r2SCAN+rVV10 run on pristine NiSi(010) in the Pnma setting with b as the smallest lattice parameter, surface Si atom (bonded to 4 Ni and Si, and to Si of the adsorbate; 0.1 Å above the adsorbate-free surface's top heavy atom; one of 2 alike) beside intact adsorbed SiCl2, coverage 0.89 per nm² (remark: the thin slab distorts; the surface is metastable, as it has a lower form; at best metastable, as a reacted form is lower) finished: shortest bond length Si-Ni = 2.32 Å, longest bond length Si-Ni = 2.43 Å, bond length Si-Si = 2.47 Å, bond length Si-Si (to the adsorbate) = 2.32 Å